Calculated properties

DFT-PBEsol predicts that Ca8Bi5S (I-4) has a density of states N(E) averaged over approximately E_F ± 0.4 eV of 0.411 states/eV per atom.

r2SCAN+SOC gives substitutional indium on the magnesium site (14-fold site) in Ba4Mg3Ag (P4/mmm, No. 123) (1 out of 12) a density of states N(E) averaged over approximately E_F ± 0.4 eV of 0.892 states/eV per atom.

OFR2 gives TiMoS2SeTe (Pm, No. 6) a density of states N(E) averaged over approximately E_F ± 0.4 eV of 0.556 states/eV per atom.

DFT-r2SCAN predicts that a neutral cobalt vacancy in Sc2Co6B (Fm-3m, No. 225) (supercell of 36 atoms) has a density of states N(E) averaged over approximately E_F ± 0.4 eV of 0.816 states/eV per atom and a maximum local spin moment of 1.198 μB.

SCAN predicts that Hf3Mn2Ag (P4/mmm, No. 123) has a density of states N(E) averaged over approximately E_F ± 0.4 eV of 0.594 states/eV per atom.

HSE12 predicts that CaLa2SbN (P4/mmm) has a density of states N(E) averaged over approximately E_F ± 0.4 eV of 0.477 states/eV per atom.

DFT-r2SCAN predicts that neutral germanium on the vanadium site in TaVGe (P4/nmm, No. 129) (supercell of 24 atoms) has a density of states N(E) averaged over approximately E_F ± 0.4 eV of 0.519 states/eV per atom.

DFT-PBEsol gives Co2PtNi3Al6 (P2/m) a density of states N(E) averaged over approximately E_F ± 0.4 eV of 0.490 states/eV per atom, an electron spin polarization in an energy window around E_F of 2.06 % and a maximum local spin moment of 0.523 μB.

DFT-PBEsol gives substitutional phosphorus on the nitrogen site (next to 1 Ga and 3 In) in InGaNAs (Cm, No. 8) (1 out of 8) a density of states N(E) averaged over approximately E_F ± 0.4 eV of 0.161 states/eV per atom.

DFT-r2SCAN gives Ga substituting for Ge (5-fold site) in Ni2ZrGe2 (P4/nmm) (1 in 16) a density of states N(E) averaged over approximately E_F ± 0.4 eV of 0.511 states/eV per atom.

DFT-r2SCAN predicts that Ti2AgAl3 (P3m1, No. 156) has a density of states N(E) averaged over approximately E_F ± 0.4 eV of 0.633 states/eV per atom.

HISS predicts that substitutional tungsten on the plutonium site in cubic Laves phase PuIr2 (1 out of 8) (remark: doubtful: the cells may be in different spin or electronic states, so their differences needn't come from the stated change) has a density of states N(E) averaged over approximately E_F ± 0.4 eV of 0.529 states/eV per atom, an electron spin polarization in an energy window around E_F of 15.09 %, a net spin magnetic moment per cell of 35.12 μB and a maximum local spin moment of 4.912 μB.

DFT (LDA) predicts that Hf2Pt2Se3Te5 (Cm, No. 8) has a density of states N(E) averaged over approximately E_F ± 0.4 eV of 0.250 states/eV per atom.

DFT-HSE06 gives MgPd3In3 (R-3m, No. 166) a density of states N(E) averaged over approximately E_F ± 0.4 eV of 0.334 states/eV per atom.

AM05 predicts that substitutional cadmium on the magnesium site in Mg2Sc2Ag3Zn (P-4m2, No. 115) (25% Cd doping) has a density of states N(E) averaged over approximately E_F ± 0.4 eV of 0.578 states/eV per atom.

DFT-PBEsol predicts that substitutional antimony on the germanium site (site 1 of 2) in Y8Ge5Sn (I-4, No. 82) (1 out of 10) has a density of states N(E) averaged over approximately E_F ± 0.4 eV of 0.539 states/eV per atom.